Simulation summary

β-Si₃N₄(0001) terminated with 6.0 NH₂ and 6.0 NH groups per nm², reaction N-H* + N-Hf(NMe2)3* → (N)2Hf(NMe2)2* + HNMe2 (later ligand exchange; following N-H* + Hf(NMe2)4 → N-Hf(NMe2)3* + HNMe2; the grafted Hf is bonded to one NH and one NH2 of the surface), 1.50 nm² cell
functional: r²SCAN+rVV10
d(H–N) at the TS (bond formed): 1.36 Å
transition-state interatomic distance of the N–H bond broken in the reaction: 1.25 Å
transition-state interatomic distance of the Hf–N bond broken in the reaction: 2.32 Å
lower bound on the imaginary frequency of the transition state: 1097 cm^-1